With DFT (r2SCAN), we obtain for a near-interface dangling-bond defect on a C atom bonded to three Si atoms, in SiO$_2$ on the polar (0001)/(000-1) surfaces of 4H-SiC (0.8 Å into the 4H-SiC from interface 2, the C face, (000-1), of 4H-SiC against SiO2, total charge +1, reaction: among the atoms of C-H + H on an anion, a step that breaks O-H and forms C-H) (remark: one path at one site in one model; the same calculation in HSE06 missed its lab check) an energy of the final state relative to the neutral dangling bond alone, H2 in the gas and a hole at the valence edge of 4H-SiC of -1.44 eV.